DFT results

rhombohedral BTO, substitutional P on the O site / hybrid DFT (HSE06) / d_NN(P–Ti) at q = -1 2.23 Å / displacement of P from the lattice site in charge state -1 0.07 Å